aqueous half-reaction [SnCl2(H2O)4]²⁺ + 2 e⁻ ⇌ [SnCl2(H2O)] + 3 H2O by PBE0-D3(BJ)/SMD//B3LYP-D4 with no outer waters and a literature proton hydration energy (remark: the same calculation in ωB97M-V/SMD missed its lab check; the method's mean absolute error on like measurements is 0.38 V) → standard potential E° vs. SHE 0.91 V